HSE06 (partly with r2SCAN force constants) + T-matrix and Boltzmann transport predicts that Re replacing Mg in cubic MgO in Fm-3m, no. 225 (charge +2, 3 unpaired electrons, no free-carrier scattering, 1e20 defects/cm³) (remark: the same calculation in r2SCAN missed its lab check on dopants that give free carriers; the defect's scattering is probably a little low; leaves out scattering by the defect's spin or reorientation) has a lattice thermal conductivity at 300 K (with only the defect's force-constant change) of 48.7 W/(m K).
RPBE//rev-vdW-DF2 gives HCOOH* dissociating to COOH* + H* on Ru(0001) at 1.3 chd/nm² (1.59 nm² cell, chd: 1,3-cyclohexadiene) (remark: not checked against measurements; the search may have missed a lower arrangement of the layer) a reaction energy (each species adsorbed separately) of -0.57 eV.
rev-vdW-DF2//r2SCAN+rVV10 gives the reaction SnH3* + H* → SnH2* + H2(g) (elimination from an adsorbed fragment; the group's H leaves with the other site's H) at the two atoms of one dimer (Si-SnH3 and Si-H) on otherwise saturated H/Si(001)-(2×1) surface (2.36 nm² cell) (remark: not checked against measurements; a state may be no true minimum; its electronic state is in doubt; the path's product lies well above the lowest) a reverse barrier (from the adsorbed products) of -0.02 eV.
RPBE//rev-vdW-DF2 gives chd* → cyclo[CH2CHCHCHCHCH]* + H* over rhodium (111) precovered with 7.9 CO adsorbates per nm² (1.01 nm² cell, chd: 1,3-cyclohexadiene) (remark: the clean surface's value is doubtful) an energy of the transition state less that on the clean surface, both relative to the gas of 1.70 eV.